DFT results

r2SCAN+D3(BJ) predicts that monoclinic Mo₄TaS₁₀ (space group Cm, no. 8) has a N(E) within ~0.4 eV of E_F of 0.216 states/eV per atom.
HSE12s predicts that the (010) surface of Bi3SbSe6 (space group P21/m) (6.1 Å film) (remark: doubtful: the cells may differ in a second way, such as a distortion that only some of them made, so their differences needn't come from the stated change) has an ionization potential of 5.6 eV.